Simulation summary

Crystal	System	Method	Remark	Adsorption energy, negative when adsorption is favourable [eV]
EtCOOH adsorbed on amorphous SiO2 with 4.1 Si-CH3 per nm²	coverage 0.69 per nm², intact	r²SCAN+rVV10	not checked against measurements; one small patch, and a learned potential made the glass; at best metastable, as a reacted form is lower in r2SCAN+rVV10	-0.63
ZrCp(NMe2)3 adsorbed on Si(100)-(2×1), with one OH and one H on each dimer, and every OH on the same side of the row	coverage 0.85 per nm², intact	HSE06-D3//r²SCAN+rVV10	not checked against measurements; at best metastable, as a reacted form is lower in r2SCAN+rVV10	-1.10